DFT results

Task: estimate the BEEF-vdW result for tetragonal PbMg$_{2}$SiAs$_{4}$ (I$\bar{4}$, no. 82).
Answer: elastic Debye temperature 248.8 K

Task: estimate the GGA-PBEsol result for trigonal Bi$_{2}$Ca$_{2}$Ba (P$\bar{3}$m1, no. 164).
Answer: elastic Debye temperature 168.3 K

Task: estimate the MACE-MPA-0 (machine-learned potential) result for monoclinic Sn$_{3}$Si$_{3}$GeC$_{3}$ (Cm, no. 8).
Answer: elastic Debye temperature 335.6 K

Q: What does PET-MAD-S 1.6 (machine-learned potential) give for monoclinic In$_{2}$AlRhMg$_{2}$ (C2/m, no. 12)?
A: The elastic Debye temperature is 329.8 K.

Q: What does GGA-PBEsol give for orthorhombic Mo$_{2}$WTaSi$_{8}$ (Pmmm, no. 47)?
A: The elastic Debye temperature is 640.3 K.

Task: estimate the GAM result for tetragonal RbCsS (P4$_{2}$/mmc, no. 131).
Answer: elastic Debye temperature 113.3 K

Q: What does PET-OMAD-S (machine-learned potential) give for monoclinic Sn$_{3}$Ag$_{6}$AuCu$_{2}$ (C2/m, no. 12)?
A: The elastic Debye temperature is 175.6 K.

Q: What does PET-OMat-S (machine-learned potential) give for Co3RuPd4Si4 (I-42m)?
A: The elastic Debye temperature is 342.9 K.

Q: What does GGA-PBEsol give for rhombohedral BiCa$_{2}$IO$_{6}$ (R3, no. 146)?
A: The elastic Debye temperature is 317.6 K.

Q: What does GGA-PBEsol give for ZrTi2Pd (P4/mmm)?
A: The elastic Debye temperature is 366.2 K.

Task: estimate the HSE result for rhombohedral Mg$_{2}$Zn$_{2}$SeTe$_{3}$ (R3m, no. 160).
Answer: elastic Debye temperature 219.5 K

Q: What does HISS give for Cs2TeCl4Br2 (I4/mmm)?
A: The elastic Debye temperature is 119.0 K.

Q: What does GGA-PBEsol give for tetragonal Rb$_{2}$CsTeF (P4/mmm, no. 123)?
A: The elastic Debye temperature is 166.3 K.

Q: What does HSE give for Sr4MnPdO6 (C2/m) (remark: doubtful)?
A: The elastic Debye temperature is 420.9 K.

Task: estimate the LDA+U result for tetragonal Li$_{2}$SrO$_{2}$ (I4$_{1}$/amd, no. 141).
Answer: elastic Debye temperature 499.3 K

Task: estimate the LC-ωPBE result for orthorhombic Rb$_{4}$Br$_{3}$I (Cmmm, no. 65).
Answer: elastic Debye temperature 128.4 K